InGaZnO<sub>4</sub> in a low-density amorphous state at 5.24 g/cm³, In atom (bonded to 5 O; 3.79 Å from the defect) at an O vacancy (charge 0; the missing O was bonded to 2 Ga and 1 Zn; nearest metals Zn at 1.5 Å, Ga at 1.5 Å, Ga at 2.6 Å, In at 3.3 Å and In at 3.8 Å) by DFT-r2SCAN (remark: such values missed their lab check, which had only other elements; a learned potential made the glass; includes a lasting rearrangement of the glass) → ¹¹⁵In quadrupolar coupling constant C_Q 244 MHz, quadrupolar asymmetry parameter η<sub>Q</sub> 0.55
methylated a-SiO<sub>2</sub> slab modeling SiOCH, bearing 2.8 Si-CH<sub>3</sub> groups and 1.4 OH groups per nm², reaction O-H* + CoCp2 → O-Co(C5H5)* + CpH (CoCp2 = bis(cyclopentadienyl)cobalt) at a full inhibitor layer of acetic acid (bound by AcOH + OH* → C2H3O2* + H2O; 0.7 per nm²), 1.45 nm² cell, gas at 10 Pa by transition-state theory on r²SCAN+rVV10 (remark: not checked against measurements; from a constrained structure, not a true saddle; one patch of a glass that a learned potential made; the slab may have a lower form; the true top may be higher; with estimated vibrations) → log10 of the net rate per site in s⁻¹ at 150 °C, ignoring competing reactions -13.7, log10 of the net rate per site in s⁻¹ at 250 °C, ignoring competing reactions -11.0, log10 of the net rate per site in s⁻¹ at 350 °C, ignoring competing reactions -9.2